First-principles data

1. cubic PdSrGe (No. 198): r2SCAN minimum Pd–Ge interatomic distance 2.41 Å, minimum Sr–Pd interatomic distance 3.25 Å